Computed values

formula; space group; system; method; remark; result; expt.
4H-silicon carbide; -; substitutional iron on the silicon site, on the 2b site with 4 C neighbours at a mean 1.89 Å, with the pure elements as reservoirs; rev-vdW-DF2 with HSE06 band edges; not checked against measurements; "formation energy with the Fermi level at midgap 3.41 eV; lowest-formation-energy charge state at midgap 0.00 e"; -
the aqueous cleavage of the Si-N bond of Si(OH)3-N(SiH3)2 (a cluster model of silicon nitride) by acid hydrolysis with H3O⁺; -; 3 further explicit waters, etchant at 1 mol/L, associative path; ωB97M-V/SMD//B3LYP-D4; "this method missed its lab check; ωB97M-V's Si-N barriers are far below those from measured etch rates"; "ΔE‡_elec(gas) contribution to ΔG‡ (25 °C) -97.2 kJ mol⁻¹; implicit solvation contribution to the free energy barrier at 25 °C 87.0 kJ mol⁻¹; ZPE correction to the activation free energy at 25 °C 17.3 kJ mol⁻¹; thermal enthalpy term in the activation free energy at 25 °C -5.2 kJ mol⁻¹; activation entropy term −TΔS‡ at 25 °C 65.6 kJ mol⁻¹"; -
CH3CNCH2(ads) on NiSi(111) with Ni/Si termination; -; -; rev-vdW-DF2; -; "adsorbate net charge from Bader charge analysis -1.89 e; adsorption-induced work function shift Δφ for a surface area of 1.16 nm² per adsorbate -0.43 eV; ω_max of the adsorbate (harmonic) 3018 cm⁻¹"; -
clean ruthenium (0001) versus OH-terminated amorphous Ta2O5 (4.7 OH/nm²); -; initial uptake of dicarbonyl(cyclopentadienyl)(ethyl)ruthenium with no inhibitor, precursor at 10 Pa; transition-state theory on optB88-vdW//r2SCAN+rVV10 (no better than guessing on published processes); "r2SCAN+rVV10 missed its lab check on sticking probabilities; first steps on ideal surfaces, not a film's selectivity; one patch of a glass that a learned potential made; the slab has a lower form; this approach missed its lab check on selectivity; uptake on Ru(0001) may be too high"; "log10 of the uptake rate ratio of Ru(0001) to Ta2O5 at 250 °C 3.7; log10 of the uptake rate ratio of Ru(0001) to Ta2O5 at 350 °C 4.1"; -
interstitial O at the asymmetric 35.4° grain boundary (1 -4 1)/(-11 -4 5) (Σ27) in bcc Mo; -; site ranked 27 of 87 from the most stable by a learned potential, 0.79 solute atoms per nm²; r²SCAN; not checked against measurements; energy change on moving the solute from its most stable site in bulk Mo to this site (negative if bound) -1.91 eV; -
cubic Rh (rhodium); Fm-3m; (211) facet; r2SCAN+rVV10//rev-vdW-DF2; not checked against measurements; work function φ 4.9 eV; Rh (fcc, Fm-3m): work function 4.8 eV (photoelectric)
amorphous In-Zn-O with In:Zn = 1:5; -; "Zn atom (bonded to 5 O; 3.51 Å from the defect) at interstitial H (charge +1; as a hydroxyl; nearest metals Zn at 2.4 Å, Zn at 2.5 Å, Zn at 2.5 Å, Zn at 2.6 Å and Zn at 2.7 Å)"; r²SCAN; "not checked against measurements; a learned potential made the glass; includes a lasting rearrangement of the glass; without the cell's charged background, about 0.2 eV higher per unit of positive charge; with the core hole its sign may differ"; "Zn 1s XPS binding energy shift (initial-state approximation) referenced to the mean of all Zn sites in the defect-free film -0.19 eV; initial-state ΔBE(Zn 1s) vs. the same atom without the defect 0.09 eV"; -
gaseous GeMe3I; -; name: iodotrimethylgermane; ωB97M-V//ωB97X-D3(BJ); "not checked against measurements; spin-contaminated; probably a little low, as the bonds to iodine come out too short"; vertical photodetachment energy of the anion (loosely associated fragments) 3.32 eV; -